Calculated properties

crystal	space group	method	shear modulus μ [GPa]	Young's modulus of elasticity [GPa]
BaSrYTaO6	Pc	r²SCAN	74	191
Mg7Si2Sb2	Cmm2	r²SCAN	34	82